Calculated properties

Q: What does r2SCAN+rVV10 give for the (001) surface of RbCaBr3 in Pnma (ending in 2 Br over Br, from the bulk band edges)?
A: The ionization potential (IP) is 7.4 eV.

Q: What does r2SCAN give for the (001) surface of Na₃BS₃ in C2/c, No. 15 (a half-occupied layer of Na termination above BS₃, from the bulk band edges)?
A: The ionization potential (IP) is 4.0 eV.

Q: What does r2SCAN give for the (101) surface of Fe₂Cu₂Sr₃O₅S₂ in I4/mmm, No. 139 (FeO termination above O, from the bulk band edges)?
A: The ionization potential (IP) is 4.7 eV.

Task: estimate the r2SCAN+rVV10 result for the (010) surface of ZnDyCsSe₃ in Cmcm, No. 63 (Cs termination above 2 Se, from the bulk band edges) (remark: 4f levels left out).
Answer: ionization potential (IP) 3.1 eV

Q: What does r2SCAN+rVV10 give for the (110) surface of PbPo in Fm3̄m, No. 225 (PbPo termination above PbPo, from the bulk band edges)?
A: The ionization potential (IP) is 4.6 eV.

Q: What does HSE06 give for the (0001) surface of Ta₆Ba₃Si₄O₂₆ in P6̄2m, No. 189 (Ba₃O₃ termination above 6 O, from the bulk band edges)?
A: The ionization potential (IP) is 4.4 eV.

Q: What does r2SCAN+U give for the (102̄) surface of Tutton salt Cs₂Mn(SO₄)₂·6H₂O (H termination above H and H, from the bulk band edges)?
A: The ionization potential (IP) is 5.1 eV.

Q: What does r2SCAN give for the (111) surface of Ga₃Ru in P4₂/mnm, No. 136 (a half-occupied layer of Ga termination above Ga, from the bulk band edges)?
A: The ionization potential (IP) is 4.6 eV.

Q: What does r2SCAN give for the (110) surface of ordered SrZr₀.₅Ti₀.₅O₃ in I4/m, No. 87 (O termination above ZrTiO₂, from the bulk band edges)?
A: The ionization potential (IP) is 6.2 eV.

Task: estimate the r2SCAN+U result for the (111̄) surface of VTiO₄ in P2₁/c, No. 14 (O termination above TiVO₂, from the bulk band edges).
Answer: ionization potential (IP) 6.8 eV

Q: What does r2SCAN+U give for the (001) surface of orthorhombic perovskite NiNaF₃ (2 F termination above F, from the bulk band edges)?
A: The ionization potential (IP) is 7.5 eV.

Q: What does r2SCAN+rVV10 give for the (001) surface of Na₂O₂·8H₂O in C2/c, No. 15 (OH₂ (out of O₂H₃) termination above H, from the bulk band edges)?
A: The ionization potential (IP) is 5.2 eV.

Task: estimate the r2SCAN+U result for the (010) surface of V₂NiTe₂O₁₀ in P1̄, No. 2 (Te termination above O, from the bulk band edges).
Answer: ionization potential (IP) 7.1 eV

Q: What does r2SCAN give for the (301̄) surface of InFe₂O₄ in P2/c, No. 13 (O (out of InO₂) termination above Fe, O (out of InO₂), Fe, O, InO (out of InO₂), O, Fe, O, InO (out of InO₂) and O, from the bulk band edges)?
A: The ionization potential (IP) is 4.6 eV.

Q: What does r2SCAN give for the (110) surface of ordered Ga₀.₂₅Al₀.₇₅N in P4̄3m, No. 215 (Al₂N₂ termination above GaAlN₂, from the bulk band edges)?
A: The ionization potential (IP) is 6.3 eV.

Task: estimate the r2SCAN result for the (0001) surface of BaZn2V2O8 in P-3 (ending in half a plane of Ba over 3 O, from the bulk band edges).
Answer: ionization potential (IP) 5.3 eV

Q: What does r2SCAN+rVV10 give for the (001) surface of MnSb2Te4 in C2/m (ending in Te over Sb, from the bulk band edges)?
A: The ionization potential (IP) is 4.6 eV.

Task: estimate the HSE06 result for the (112̄) surface of InSe₂ in C2/m, No. 12 (2 Se termination above In, from the bulk band edges).
Answer: ionization potential (IP) 6.0 eV

Task: estimate the r2SCAN+U result for the (011̄2) surface of Ni₄MgO₈ in R3̄m, No. 166 (2 O termination above MgNi₂, from the bulk band edges).
Answer: ionization potential (IP) 7.3 eV

Task: estimate the r2SCAN result for the (011̄) surface of triclinic TaBiO₄ (O termination above O and TaO, from the bulk band edges).
Answer: ionization potential (IP) 8.1 eV

Q: What does HSE06 give for the (100) surface of K₂OHBr in P2₁/m, No. 11 (O termination above 2 K, from the bulk band edges)?
A: The ionization potential (IP) is 5.7 eV.

Task: estimate the HSE06 result for the (100) surface of ordered Cd₀.₂Zn₀.₈Se₀.₈S₀.₂ in Imm2, No. 44 (CdZn₄Se₄S termination above CdZn₄Se₄S, from the bulk band edges).
Answer: ionization potential (IP) 6.3 eV

Q: What does HSE06 give for the (2-10) surface of Li2CuW2O8 in P-1 (ending in O (out of CuO4) over Li (out of LiO2), 2 O (out of LiO2), W, CuO3 (out of CuO4) and W, from the bulk band edges)?
A: The ionization potential (IP) is 8.5 eV.

Task: estimate the HSE06 result for the (103̄) surface of InNaI₄ in P2₁/c, No. 14 (Na0.5I (out of InNaI4) termination above Na0.5InI3 (out of InNaI4) and InNaI4, from the bulk band edges).
Answer: ionization potential (IP) 6.5 eV

Task: estimate the HSE06 result for the (102) surface of Be₃ZnO₄ in I4̄2m, No. 121 (O termination above ZnBe₃O₂, from the bulk band edges).
Answer: ionization potential (IP) 7.6 eV

Task: estimate the HSE06 result for the (-211) surface of Ge3Si13 in P1 (ending in Ge2Si6 over GeSi7, from the bulk band edges).
Answer: ionization potential (IP) 5.2 eV

Task: estimate the HSE06 result for the (001) surface of K₂In₂B₂P₄O₁₈H₂ in P1̄, No. 2 (O termination above K, from the bulk band edges).
Answer: ionization potential (IP) 8.3 eV

Task: estimate the HSE06 result for the (010) surface of MgAg₂F₈ in P2₁/c, No. 14 (F termination above a half-occupied layer of F, AgF, a half-occupied layer of F and Mg, from the bulk band edges).
Answer: ionization potential (IP) 10.7 eV

Q: What does HSE06 give for the (112) surface of BiPS4 in Ibca (ending in S over S, half a plane of S and 2 S, from the bulk band edges)?
A: The ionization potential (IP) is 6.9 eV.

Q: What does r2SCAN+U give for the (01-15) surface of BaNi2V2O8 in R-3 (ending in O over 2 O, from the bulk band edges)?
A: The ionization potential (IP) is 7.3 eV.

Q: What does HSE06 give for the (101̄) surface of C₅H₃ClCuNS in P2₁/c, No. 14 (H termination above SCl, H and C, from the bulk band edges)?
A: The ionization potential (IP) is 5.1 eV.

Task: estimate the r2SCAN result for the (011̄1) surface of Ti₃La₆S₁₄ in P3, No. 143 (a half-occupied layer of LaS termination above La, from the bulk band edges).
Answer: ionization potential (IP) 3.8 eV